| Formula | Symmetry | Case | Functional | Calculated band gap [eV] |
|---|---|---|---|---|
| CoPd2Zn | P4mm, no. 99 | (001)-plane biaxial strain: -0.75% | PBEsol+DMFT | 0.00 |
| C12H16Cl4N2O6Pt | P-1, no. 2 | at p = 2 GPa | r2SCAN+D3(BJ) | 1.67 |
| Sr3Sb2O8 | R-3m, no. 166 | (0001)-plane biaxial strain: -2% | GW (G0W0@r2SCAN) | 5.09 |
| YIn3N4 | Pm-3m, no. 221 | in the unit cell of ScIn3N4 | HSE | 1.01 |